First-principles data

formula; space group; case; method; electron affinity χ [eV]
SrZrPI; R3m; (11-20) surface, 8.1 Å film; DFT (r2SCAN); 2.14
Ag₂CaLi₂P₂; R-3m; (10-11) slab, d_slab = 3.6 Å; hybrid DFT (HSE06); 2.67
As₂Sn₂Sr; R-3m; (11-20) slab, d_slab = 4.2 Å; hybrid DFT (HSE06); 3.49
PSi; -; atomically thin sheet; vdW-DF3-opt1; 4.60
Ge₂I₆Sr; -; atomically thin sheet; DFT-LDA; 3.95
AlCoLa₂O₆; R-3; (11-20) slab, d_slab = 10.7 Å; WC; 4.53
GeO₄Si; Cmmm; (010) slab, d_slab = 9.2 Å; r²SCAN+rVV10; 5.32
Ga2SeS; Pmn21; sheet, 2 layers; rVV10; 4.41